According to PET-OMat-S (machine-learned potential), VAu7 (Fm-3m) (remark: without LO-TO splitting) has a highest Γ-point phonon frequency of 159 1/cm.